With DFT-r2SCAN, we obtain for bulk diffusion of Zn in Rh (remark: this method missed its lab check) a Zn_Rh–V_Rh pair migration barrier of 1.70 eV.
Calculations on migration of zinc in the plane of the coincidence interface between Rh(111) and the Ti-terminated (111) face of TiN (16:13 heterointerface supercell, azimuthal angle 13.9°, misfit strain of -0.4% and -0.4% accommodated in TiN) with DFT-r2SCAN (remark: this method missed its lab check; an idealized interface; metastable, as the host can rebuild around the defect) yield a vacancy-mediated migration barrier of substitutional Zn on Rh sites along [-101], as an Zn–vacancy pair of 1.79 eV and a vacancy-mediated migration barrier of substitutional Zn on Rh sites along [1-21], as an Zn–vacancy pair of 1.79 eV.